Computed values

We ran r2SCAN + T-matrix and Boltzmann transport on substitutional tungsten on the indium site (W$_{In}$) in rhombohedral ZnInGaO$_{4}$ (IGZO) (R3m) (ordered host, defect charge +3, carrier scattering of phonons omitted, direction-averaged) (remark: this method missed its lab check on dopants that give free carriers; the defect's scattering is probably a little low; the change in the bonds probably reaches beyond the atoms calculated; the real, disordered material conducts heat much less well) and found that its threshold defect concentration (lowering the lattice thermal conductivity at 300 K by 50%) is 2.4e+20 cm⁻³.

We ran LAK on r2SCAN geometries on a Zn atom (bonded to 4 O; 2.55 Å from the defect) at interstitial H (charge +1; as a hydroxyl; nearest metals Zn at 2.3 Å, Zn at 2.3 Å, Ga at 2.4 Å, Zn at 2.5 Å and Ga at 3.0 Å) in amorphous gallium-zinc oxide (1:1 Ga:Zn) (remark: such values missed their lab check; a learned potential made the glass; the sign means little, as η is near 1) and found that its quadrupole coupling C_Q of ⁶⁷Zn is 18.4 MHz.

We ran r2SCAN on HSE06 geometries on substitutional sulfur on the carbon site (S$_{C}$) in 4H-carborundum (4H polytype, charge +1, spin 1/2, on the hexagonal site of C, about Cs symmetry, nucleus: C with 4 Si at 1.88 to 1.90 Å, 4.46 Å from the atom with the most spin, mean of 3 alike) (remark: in a test radical the isotropic part was over 25% off the all-electron value) and found that its isotropic ¹³C hyperfine coupling a is 23.3 MHz and its axial ¹³C hyperfine coupling b (A∥ = a + 2b) is 0.94 MHz.

When a free-standing (101) film of 8 cation layers cut from polar orthorhombic (Pca21) HfO2 (polar axis c, 1×2 cell, with 1 × (O²⁻ added on the positive face and O²⁻ taken off on the negative face) per 73 Å² cell) is calculated with one-shot HSE06 on r2SCAN+rVV10 orbitals and geometries (remark: not checked against measurements; the bare film is only metastable), the energy change from the bare film (per pair of charges put on the faces, negative if favorable) is -1.592 eV and the change in ionisation energy from the bare film (from the bulk band edge, mean of both faces) is 0.09 eV.

We ran hybrid DFT (HSE06) on O on As's site next to Sn on Ga's site in zinc-blende GaAs (F-43m) (in its lowest form at each charge) (remark: the pair may not be bound) and found that its transition level above valence band (+2/0) is 0.22 eV, its pressure coefficient of the transition level's height above the valence band (+2/0) is -36 meV/GPa and its pressure coefficient of the transition level's depth below the conduction band (+2/0) is 154 meV/GPa.

When the aqueous cleavage of the Sn-O bond of Sn(OH)3-OSn(OH)2CH3 (a cluster model of a tin-oxo resist) by acid hydrolysis with H3O⁺ (explicit solvation by 3 extra waters, 1 molar etchant, hydrolytic mechanism) is calculated with ωB97M-V/SMD//B3LYP-D4 (remark: this method missed its lab check; the change with temperature is unreliable; the metal has fewer neighbors than in many solids, so may react far more easily than its film; the metal may hold too few waters; ωB97M-V's barriers on metals are below measured ones; forms with a further bridge, which can be much lower, were left out), the Gibbs energy barrier at 80 °C (largest rise from the reactants or any minimum reached first) is 36.7 kJ/mol, the log10 of the Eyring rate per bond in s⁻¹ (80 °C, 1 mol/L of etchant) is 7.4, the Gibbs energy barrier at 160 °C (largest rise from the reactants or any minimum reached first) is 39.4 kJ/mol and the log10 of the Eyring rate per bond in s⁻¹ (160 °C, 1 mol/L of etchant) is 8.2.

When gaseous Fe(CO)3(py) (name: tricarbonyl(pyridine)iron) is calculated with r2SCAN-D4//ωB97X-D3(BJ) (remark: not checked against measurements; a ground state's spin is unsure), the adiabatic ionization energy is 6.88 eV.

When HfO$_{2}$:Y (Pca2₁, 6.25% cation-site substitution, 1.56% of O sites vacant for charge balance) (in-plane cell vectors of the polar phase's (001) plane scaled by 0% biaxial strain, own orientation of lowest energy, one special quasi-random Hf$_{30}$Y$_{2}$O$_{63}$ cell) is calculated with DFT (PBEsol) (remark: not checked against measurements), the energy relative to the polar Pca21 film is 0.0 meV per formula unit.

We ran ωB97M-V/C-PCM//B3LYP-D4 on Si-N cleavage by F⁻(aq) + NH$_{4}$⁺(aq) in Si(NH$_{2}$)$_{2}$(OH)-N(SiH$_{3}$)$_{2}$ (SiN cluster model) (3 more waters included explicitly, 1 mol dm⁻³ etchant with its components already associated, proceeds associatively) (remark: this method missed its lab check; probably overstates the barrier, as another protonated group would leave first; ωB97M-V's Si-N barriers are far below those from measured etch rates) and found that its Gibbs energy barrier at 25 °C (largest rise from the reactants or any minimum reached first) is 76.4 kJ/mol and its log10 of the Eyring rate per bond in s⁻¹ (25 °C, 1 mol/L of preassociated etchant) is -0.6.

When the gas-phase dissociative ionization e⁻ + PtCl2(cod) → PtCl(cod) + Cl⁺ + 2 e⁻ (cod: 1,5-cyclooctadiene) is calculated with PBE0-D3(BJ)//ωB97X-D3(BJ) (remark: not checked against measurements), the thermochemical threshold energy at 0 K is 16.65 eV.

We ran binary-encounter-Bethe (BEB) theory on G0W0 levels//ωB97X-D3(BJ) on gaseous AsO2(OH) (name: hydroxodioxoarsenic) (remark: not checked against measurements) and found that its total electron-impact ionization cross section at 15 eV is 0.501 Å², its total electron-impact ionization cross section at 20 eV is 2.02 Å², its total electron-impact ionization cross section at 30 eV is 4.48 Å², its total electron-impact ionization cross section at 50 eV is 6.92 Å², its total electron-impact ionization cross section at 70 eV is 7.73 Å² and its total electron-impact ionization cross section at 100 eV is 7.89 Å².

We ran PBEsol with a finer k-mesh on r2SCAN+rVV10 geometries on a shorted capacitor of polar (Pca21) Hf0.5Zr0.5O2 (001) between W(110) electrodes (8 cation planes thick, ordered alloy, bcc W strained to fit the film, abrupt single-domain model, polarization counted from cubic fluorite, polarized from bottom to top, with one added H atom between cation planes 3 and 4 from the bottom, one per 79 Å², neutral cell) (remark: not checked against measurements) and found that its formation energy of the added H (relative to H2 at 0 K, uncorrected) is 0.89 eV.

When a free-standing (100) slab of polar orthorhombic (Pca21) Hf$_{0.5}$Zr$_{0.5}$O$_{2}$ with 6 cation layers (P along c, Hf and Zr in alternate planes, 1×2 periodicity, bare slab, doping 1 Be_Hf and 1 V_O per 51 Å², dopant sites in the second cation plane from the face with the lower vacuum level before doping) is calculated with r2SCAN+rVV10 (remark: this method missed its lab check; the doped film is only metastable; the doped film is only metastable with the dopants in the middle; includes a rearrangement of a face with the dopants in the middle), the segregation energy from the film's middle (negative if favorable) is -1.791 eV per Be.

When a Zn atom (bonded to 4 O at 1.98 to 2.02 Å) in amorphous indium-zinc oxide (2:1 In:Zn) (non-defective cell, melt-quench realization 6) is calculated with r2SCAN with semicore states (remark: such values missed their lab check; a learned potential made the glass), the quadrupole coupling C_Q of ⁶⁷Zn is 21.8 MHz.

We ran ωB97X-D3(BJ) on the gas-phase oxidative addition Rh(C$_{2}$H$_{4}$)$_{2}$(acac) + HBr → RhH(C$_{2}$H$_{4}$)$_{2}$(acac)Br (acac: acetylacetonate) and found that its Br-H distance (broken bond, in the product) is 2.73 Å, its Br-H Mayer bond order (broken bond, in the product) is 0.00, its Rh-Br distance (new bond in the product) is 2.44 Å, its Rh-Br Mayer bond order (new bond in the product) is 0.91, its Rh-H distance (new bond in the product) is 1.50 Å and its Rh-H Mayer bond order (new bond in the product) is 0.86.

We ran PBEsol on HSE06 geometries on Hf on Al's site next to a vacancy of Al in α-Al2O3 (R-3c) (charge +1, spin 3/2, about C1 symmetry, nucleus: Hf with 6 O at 1.92 to 2.25 Å, part of the defect, 4.34 Å from the atom with the most spin) (remark: the ground state is unsure; the isotropic part lacks core polarization) and found that its isotropic ¹⁷⁷Hf hyperfine coupling a is -0.68 MHz and its axial ¹⁷⁷Hf hyperfine coupling b (A∥ = a + 2b) is 0.33 MHz.

We ran r2SCAN on r2SCAN+rVV10 geometries on a surface Pt atom (bonded to 9 Pt, and to N of the adsorbate; 0.2 Å above the adsorbate-free surface's top heavy atom; one of 2 alike) beside the adsorbed product of the step Ti(NMe2)4 → Ti(NMe2)3* + NMe2* on adsorbate-free Pt(111) (surface coverage 0.94 nm⁻²) (remark: the program warned about the relaxation's electronic state; the product may have lower forms) and found that its Bader charge of Pt (ground state) is 0.09 e, its Bader charge of Pt (with the core hole, counting its charge) is 0.13 e and its range of the initial-state Pt 4f7/2 shifts over the like atoms (highest less lowest) is 0.22 eV.

When O_i in an Ru(0001)/a-Al$_{2}$O$_{3}$/Ru(0001) stack (site 3.6 Å from the electrode's outer plane (interface 1, in a-Al$_{2}$O$_{3}$), 10.5×10¹³ /cm²) is calculated with LAK (remark: one site in one model; the defect moves or rebonds away from this site; includes a wider rearrangement of the stack; only one void was searched; not checked against measurements), the formation energy at the electrode's Fermi level (against O2 molecules) is -2.99 eV.

When solution-phase (aqueous) rupture of the Si–O bond of SiF$_{3}$–OPO(OH)$_{2}$, a cluster model of phosphosilicate glass, by HF plus H$_{3}$O⁺ (3 more waters included explicitly, 1 mol dm⁻³ etchant with its components already associated, proceeds associatively) is calculated with ωB97M-V/SMD//B3LYP-D4 (remark: this method missed its lab check), the Gibbs energy of the product complex relative to the separated reactants (25 °C) is -19.7 kJ/mol.

We ran ωB97M-V/SMD//B3LYP-D4 with 12 explicit outer waters on the aqueous [Cd(C$_{2}$H$_{3}$N$_{3}$)$_{2}$(H$_{2}$O)$_{4}$]²⁺ ion (octahedral, singlet, ligand bound by 2 ring N, protonated at ring N ×2; ligand, in any protonation state: 1,2,4-triazole) and found that its total intrinsic atomic orbital charge on the outer waters is 0.37 e.

We ran HSE06 on r2SCAN+rVV10 geometries on the polar Pca2₁ phase of ZrO$_{2}$ with 3.12 cat.% Ga and 3.12 cat.% V (zero stress, single Zr$_{30}$GaVO$_{64}$ SQS, homogeneous polarization switching via Pbcm, O ions crossing the cation planes) and found that its calculated band gap (at the transition state) is 3.19 eV.

When oxygen at an interstitial site (O$_{i}$) in hexagonal TaSi$_{2}$ (tantalum disilicide) (P6$_{2}$22) (H$_{2}$O and H$_{2}$ partial pressures of 1 bar each, compound formation neglected) is calculated with RPBE on rescaled r2SCAN geometries (remark: not checked against measurements), the log10 of the solubility in O atoms per host atom (100 °C) is -37.2, the log10 of the solubility in O atoms per host atom (400 °C) is -21.5 and the log10 of the solubility in O atoms per host atom (800 °C) is -14.1.

When an H atom (neighbours Zn at 1.62 Å (which has 3 O), In at 2.04 Å (5 O), In at 2.29 Å (3 O); nearest O at 2.62 and 2.84 Å) at an O vacancy holding one H (charge -1; as H on metal; the missing O was bonded to 3 In and 1 Zn; nearest metals In at 1.8 Å, In at 2.2 Å, Zn at 2.2 Å, In at 2.3 Å and Zn at 3.7 Å) in amorphous indium gallium zinc oxide with an atomic ratio of In:Ga:Zn = 2:1:2 is calculated with LAK on r2SCAN geometries (remark: such values missed their lab check, which had only other elements; a learned potential made the glass; it may ionize in a larger cell; metals trap two of the electrons, and in HSE06 such forms are almost never as stable as charge +1), the quadrupole coupling C_Q of ²H is 0.049 MHz and the field-gradient asymmetry η is 0.76.

When a Si dangling bond with three C neighbors and an added O atom near the polar 4H-SiC/SiO$_{2}$ interface in model 3 (0.7 Å inside 4H-SiC from interface 1, SiO$_{2}$/4H-SiC on the (0001) Si face) is calculated with TASK (remark: one site in one model; a lower structure may be missing; the same calculation in HSE06 missed its lab check), the transition level above valence band of 4H-SiC (0/-1) is 0.23 eV.

When the reaction GaCl3(NMe3)* + 3 H* (on O) → Ga vacancy holding 3 H + GaCl3(NMe3)(g) at a top Ga atom (originally bonded to 3 O) on adsorbate-free β-Ga$_{2}$O$_{3}$(010) (1.37 nm² supercell) is calculated with rev-vdW-DF2//r2SCAN+rVV10 (remark: not checked against measurements; a state may be metastable; the surface is metastable, as it has a lower form), the desorption energy of the etch product is 2.39 eV.

When decohesion at a (111) layer of interstitial carbon atoms in cubic CoSi$_{2}$ (cobalt disilicide) (Fm$\bar{3}$m) (fluorite-type, 2.05 C/nm² (1 per 4 in-plane primitive cells), charge-neutral cell, cleaved between planes 1.53 Å apart, Si-terminated on both sides, C in the bulk before cleavage) is calculated with DFT (r2SCAN), the Bader charge of C is -1.92 e, the shortest C-Si distance is 1.758 Å and the expansion normal to the sheet is 0.14 Å.

When the Mo_Al + O_i defect complex in cubic Al (aluminium) (Fm$\bar{3}$m) (108-site supercell, pair separation 4.31 Å, 1 common host neighbor, O coordinated by 4 Al) is calculated with RPBE on rescaled r2SCAN geometries (remark: not checked against measurements; may not be converged with the k-mesh), the binding energy (positive if they attract) is 0.042 eV.

We ran DFT (r2SCAN) on an extra Be atom in amorphous Ti37Al27C36 (relaxed from the largest voids, mean over sites) (remark: not checked against measurements; a learned potential made the glass; the glass settled further at some sites) and found that its solution energy (against bulk Be) is 0.08 eV.

When a surface Ir atom (bonded to 9 Ir, and to Ti of the adsorbate; level with the adsorbate-free surface's top heavy atom) beside intact adsorbed Ti(OMe)4 on adsorbate-free Ir(111) (surface coverage 0.98 nm⁻²) is calculated with r2SCAN+rVV10, the shortest bond length Ir-Ir is 2.64 Å, the longest bond length Ir-Ir is 2.88 Å and the bond length Ir-Ti (to the adsorbate) is 2.43 Å.

We ran PBEsol + non-self-consistent spin-orbit coupling on rescaled r2SCAN geometries on a freestanding (100) thin film (t = 1.03 nm) of tetragonal Ta$_{2}$Si (ditantalum silicide) (I4/mcm) (10 atomic layers thick, Si-terminated top and bottom, current in the [001] direction at 300 K) (remark: not checked against measurements) and found that its ballistic conductance per width is 6.28 G₀/nm, its ballistic conductance per cross-sectional area is 0.475 ×10¹⁵ S/m², its ratio to the bulk's ballistic conductance per area is 1.46 and its ratio to the bulk's conductivity (at the same constant relaxation time) is 1.52.

When the reaction Ni* + 2 F* + 2 NH3(g) → Ni vacancy + NiF2(NH3)2(g) at a top Ni atom (originally bonded to 5 F) on (110) NiF$_{2}$ surface (1.20 nm² supercell) is calculated with r2SCAN+rVV10 (remark: not checked against measurements; a structure isn't fully relaxed; another spin state is close in energy), the overall reaction energy per atom removed is 3.14 eV.

When substitutional hafnium on the yttrium site next to substitutional hafnium on the yttrium site (Hf$_{Y}$–Hf$_{Y}$) in cubic yttrium sesquioxide (charge -1, spin 1/2, on the Y site with 6 O at a mean 2.28 Å and the Y site with 6 O at a mean 2.28 Å, about C1 symmetry, nucleus: Y with 6 O at 2.25 to 2.36 Å, 3.77 Å from the atom with the most spin) is calculated with DD-PBE0 on HSE06 geometries, the net spin on the atom (in its Voronoi cell) is 0.153 electrons.